Calculated properties

Within r2SCAN meta-GGA, TiHf3C4 in P4/mmm is found to have a cell volume per atom of 12.0 A^3/atom.
Within the study of doping limits (r²SCAN+rVV10, against HSE06's band edges), CuHg2AlS4 in I-4 is found to have an n-type Fermi-level limit below EC of 0.19 eV, a p-type doping limit above the VBM of 0.32 eV and a lower of the n-type and p-type doping limits of 0.19 eV.
Within r2SCAN meta-GGA, the (001) surface of GaCu2La2 in Immm is found to have an energy of adsorption of OH (r²SCAN meta-GGA) of -2.38 eV, an E_ads(Cl) from r2SCAN of -3.26 eV and a difference in adsorption energy (Cl minus OH) at the r2SCAN level of -0.875 eV.
Within r2SCAN meta-GGA, the (001) surface of Ag2HgSiSeS3 in Cm (remark: may be polar) is found to have an E_surf of 0.90 J/m2.
Co3Cr4P6O24 in P-1 was studied in r²SCAN+U, where its E_form equals -2.33 eV atom⁻¹.
Y7ZrSi8O28 in P1 was studied in r2SCAN meta-GGA, where its computed bandgap equals 0.88 eV.
Within r2SCAN meta-GGA, η-carbide Co2Mo4C is found to have a density of 9.60 g/cm³, a decomposition energy (negative if stable) of 47 meV per atom, a cohesive energy of 5.67 eV atom⁻¹ and an electronic density of states at the Fermi level N(EF) of 0.52 per eV per atom.
Substitutional germanium on the sulfur site (Ge_S) in Hg2MgS3 in Imm2 was studied in the study of a defect (r²SCAN+rVV10, against HSE06's band edges), where its defect formation energy (DFE) with EF at the center of the band gap, under defect-favoring growth conditions equals 2.34 eV.
Pr2CuGa3 in P6/mmm was studied in r2SCAN meta-GGA, where its modulus of elasticity in shear equals 43 GPa and its E equals 107 GPa.
Within HSE06 (on a learned potential's structures, which DFT didn't relax again where its forces were small, with any size correction from that potential's own relaxations, and in HSE06's lattice), SnLa2O5 in Pnma is found to have a HSE06-calculated migration energy Em of Cu_i along the easiest route of 0.733 eV.
Within r2SCAN meta-GGA, Na2Au3Ga5 in Cmc21 is found to have a computed bandgap of 0.00 eV.
Within HSE06 hybrid DFT, U2YO7 in R-3m is found to have a computed bandgap of 1.95 eV.
A zinc interstitial defect (Zn_i) in CdCu2GeTe2S2 in C2 was studied in r²SCAN, against HSE06's band edges, where its EC − ED equals 0.58 eV and its depth ΔE of the deepest defect level from the closer of Ec and Ev equals 0.46 eV.
BaSr7Zr8B16O48 in R-3 was studied in r²SCAN0, where its density equals 4.11 g/cm³ and its decomposition energy (negative if stable) equals 6 meV per atom.
Within r²SCAN+rVV10, NiLi2OF2 in I4/mmm is found to have a B0 of 122 GPa.
Within r²SCAN+rVV10, PtCd3Hg8Te8S4 in Cm is found to have a cell volume per atom of 30.5 A^3/atom.
Within r²SCAN+rVV10, Be2MgTe3 in Cc is found to have a density of 4.57 g/cm³, a decomposition energy (negative if stable) of 45 meV per atom and a cohesive energy of 3.46 eV atom⁻¹.
Within DFT (PBEsol), CuYOSe in P4/nmm is found to have a modulus of elasticity in shear of 42 GPa and an E of 108 GPa.
Within RPBE, Sr3Ni2Ga3 in C2/m (remark: +0.99 eV on another face) is found to have a RPBE adsorption energy difference ΔE_H − ΔE_OH of 1.52 eV.
Within r2SCAN meta-GGA, Bi2CdBa in I4/mmm is found to have a net spin moment of 0.00 μ_B/atom.
Within HSE06 hybrid DFT, Zn2MgTe3 in Cc is found to have a computed lowest direct bandgap of 2.48 eV, a computed Eg (with SOC) of 2.18 eV, a density of 4.87 g/cm³ and a decomposition energy (negative if stable) of 11 meV per atom.
Within r²SCAN+rVV10, Zn3MgTe4 in Pmn21 is found to have a density of 5.14 g/cm³, a decomposition energy (negative if stable) of 16 meV per atom and a cohesive energy of 2.73 eV atom⁻¹.
Within r2SCAN meta-GGA, a neutral nitrogen vacancy defect (Vac_N) in Zr3O3N2 in Cmcm (μ_N at the N-rich limit) is found to have a ΔEf of 4.58 eV.
Within HSE06 hybrid DFT, n = 3 Ruddlesden-Popper Ti3Ca4O10 is found to have a computed lowest direct bandgap of 4.05 eV.